DFT results

[rev-vdW-DF2] H-terminated Ge(111) (one H per surface Ge atom), band of the bend of GeH bonded to three Ge (8 modes per cell) at the reacting site after the step Ge-H* + SiMe3(NMe2) → Ge-SiMe3* + HNMe2, simulation cell of 1.2 nm² (remark: the product may have lower forms): intensity-weighted centroid of the harmonic frequencies = 559 cm-1
[rev-vdW-DF2] hydroxylated α-cristobalite SiO2(101) (single silanols, 4.9 OH/nm²), band of the bend of OH bonded to Si (mixed with the Si-O stretch of OH bonded to Si; motion of the slab's own bonds; the lower in wavenumber of 2 such; 2 modes per cell) at the reacting site before the step O-Hf(C5H5)(OH)2* + H2O → O-Hf(OH)3* + CpH (earlier: HfCp(NMe2)3 binds at O-H and loses NMe2 as HNMe2, then H2O replaces the grafted group's NMe2 with OH, releasing HNMe2 (twice)), simulation cell of 1.6 nm² (remark: such values missed their lab check in r2SCAN+rVV10): intensity-weighted centroid of the harmonic frequencies = 991 cm-1
[DFT-PBEsol] H-terminated Si(110) (apart from the reaction site), band of the umbrella of GeH3 bonded to Ge (2 modes per cell) at the reacting site after the step Ge2H6(g) → GeH3* + GeH3* (at two bonded surface atoms (bare Ge and bare Ge)), simulation cell of 1.3 nm² (remark: the product may have lower forms): intensity-weighted centroid of the harmonic frequencies = 728 cm-1
[r2SCAN+rVV10] bare β-Ga2O3(010), band of the antisymmetric C-H stretch of CH3 bonded to N (the higher in wavenumber of 2 such; 2 modes per cell) at the reacting site after the step SiMe3(NMe2) → SiMe3* + NMe2*, 1.4 nm² cell (remark: such values missed their lab check in r2SCAN+rVV10; the product may have lower forms): intensity-weighted centroid of the harmonic frequencies = 3138 cm-1, fundamental frequency in the Morse oscillator model = 3008 cm-1, harmonic frequency ω of the deuterated analog (D for H) = 2328 cm-1
[r2SCAN+rVV10] hydroxylated monoclinic HfO2(-111) slab carrying 2.3 bridging and 2.3 terminal OH groups per square nanometer, gain peak (mostly the O-H stretch of hydrogen-bonded OH bonded to two Hf; the higher in wavenumber of 2 such) in the infrared difference spectrum (after less before, reacting groups only, field normal to the surface, 20 cm-1 line width) of the step O-H* + O-Hf(OH)3* → (O)2Hf(OH)2* + H2O (earlier: HfCl4 binds at O-H and loses Cl as HCl, then H2O replaces the grafted group's Cl with OH, releasing HCl (three times)), simulation cell of 1.3 nm² (remark: such values missed their lab check in r2SCAN+rVV10; the product may have lower forms): harmonic normal-mode frequency = 3647 cm-1
[DFT-PBEsol] clean (111) surface of iridium, band of the skeletal bend at CH bonded to two C and Ir (mixed with the antisymmetric Ir-C stretch of CH bonded to two C and Ir; the 3rd highest in wavenumber of 4 such; one mode per cell) at the reacting site after the step RuCp2 → Ru(C5H5)* + C5H5*, simulation cell of 1.0 nm² (remark: such values missed their lab check in r2SCAN+rVV10; the product may have lower forms): harmonic normal-mode frequency = 594 cm-1
[r2SCAN+rVV10] NH2/NH-terminated β-Si3N4(0001) (6.0 NH2 nm⁻², 6.0 NH nm⁻²), band of the umbrella of CH3 bonded to O (2 modes per cell) at the reacting site after the step N-H* + SiPh(OMe)3 → N-SiPh(OMe)2* + MeOH, simulation cell of 1.5 nm² (remark: such values missed their lab check in r2SCAN+rVV10; the product may have lower forms): intensity-weighted centroid of the harmonic frequencies = 1465 cm-1, harmonic frequency ω of the deuterated analog (D for H) = 1114 cm-1
[RPBE at r2SCAN's lattice] 4H-SiC in #186, As-for-Si substitution adjacent to N at an interstitial site, 4H polytype, charge 0, C1 symmetry, local vibrational mode: the highest of 2, an asymmetric C-N-Si stretch: mode frequency (harmonic) = 1291 cm-1
[DFT-PBEsol] 2H-WSe2 in #194, Cl-for-Se substitution adjacent to a N-for-Se substitution, 2H polytype, at the measured lattice, charge 0, C3v symmetry, local vibrational mode: the highest of 3, 2-fold degenerate: mode frequency (harmonic) = 610 cm-1
[PBEsol at r2SCAN's lattice] zincite (ZnO), S-for-O substitution adjacent to a missing Zn atom, charge -2, Cs symmetry, local vibrational mode: the 2nd highest of 4 found about its light atoms, in a phonon gap (remark: its lab check passed, but had no case like this): mode frequency (harmonic) = 334 cm-1
[r2SCAN+rVV10] Mo(110), with half a layer of O in threefold hollows (2×1), band of the bend of SH bonded to three Mo (the lower in wavenumber of 2 such; one mode per cell) at the reacting site after the step H2S → SH* + H* (H2S dissociates at a bond to H), 1.1 nm² cell (remark: such values missed their lab check in r2SCAN+rVV10; the product may have lower forms): harmonic normal-mode frequency = 482 cm-1, harmonic frequency ω of the deuterated analog (D for H) = 359 cm-1
[PBEsol at r2SCAN's lattice] α-GaN, Be-for-Ga substitution adjacent to a F-for-N substitution, charge +1, Cs symmetry, local vibrational mode: the highest of 5: mode frequency (harmonic) = 787 cm-1
[rev-vdW-DF2] hydroxyl-terminated α-Al2O3(0001) (15.3 μ-OH/nm²), band of the bend of OH bonded to two Al and Ru (the higher in wavenumber of 2 such; one mode per cell) at the reacting site after the step Ru(dmbd)(CO)3 → Ru(dmbd)(CO)2* + CO (dmbd = 2,3-dimethylbutadiene), simulation cell of 1.4 nm² (remark: such values missed their lab check in r2SCAN+rVV10; the product may have lower forms): harmonic normal-mode frequency = 1129 cm-1
[rev-vdW-DF2] InGaZnO4 (amorphous, surface OH: 6.9 nm⁻²), band of the bend of OH bonded to Al, Ga and In (the higher in wavenumber of 2 such; one mode per cell) at the reacting site after the step O-H* + O-AlMe2* → (O)2AlMe* + CH4 (earlier: AlMe3 monomer binds at O-H and loses Me as CH4), simulation cell of 1.2 nm² (remark: such values missed their lab check in r2SCAN+rVV10; one small patch, and a learned potential made the glass; the product may have lower forms): harmonic normal-mode frequency = 1139 cm-1
[DFT-PBEsol] clean (0001) surface of ruthenium, band of the symmetric Ru-Mo stretch of Mo bonded to three Cl and four Ru (mixed with the motion of the slab's own bonds; Mo-Cl stretch of Cl bonded to Mo and Ru; one mode per cell) at the reacting site after the step MoCl4* → MoCl3* + Cl* (earlier: MoCl5 dissociates at its bond to Cl), simulation cell of 1.0 nm² (remark: such values missed their lab check in r2SCAN+rVV10; the product may have lower forms): harmonic normal-mode frequency = 310 cm-1
[r2SCAN+rVV10] AlN(10-10) slab with a single H adsorbed on every top-layer N and a single OH on every top-layer Al, band of the rock of CH3 bonded to Si (mixed with the antisymmetric Si-C stretch of CH3 bonded to Si; the lower in wavenumber of 2 such; 2 modes per cell) at the reacting site after the step O-H* + SiMe3(NMe2) → O-SiMe3* + HNMe2, simulation cell of 0.9 nm² (remark: the product may have lower forms): intensity-weighted centroid of the harmonic frequencies = 749 cm-1, harmonic frequency ω of the deuterated analog (D for H) = 613 cm-1